Simulation summary

With r2SCAN, we obtain for an O atom (bonded to 2 Ga and 1 Zn; 2.62 Å from the defect) at interstitial H (charge -1; as H on metal; nearest metals Zn at 1.6 Å, Ga at 2.4 Å, Ga at 2.6 Å, Zn at 3.3 Å and Zn at 3.4 Å) in InGaZnO₄ (amorphous, quench rate = 270 K/ps) (remark: not checked against measurements; a learned potential made the glass; usually not the lowest form at this charge; includes a lasting rearrangement of the glass; without the cell's charged background, about 0.2 eV higher per unit of positive charge; with the core hole its sign may differ) a ΔEB(O 1s, initial state) with respect to the pristine-film O average of 0.28 eV and an O 1s binding energy shift without final-state effects, relative to the same atom in the absence of the defect of 0.06 eV.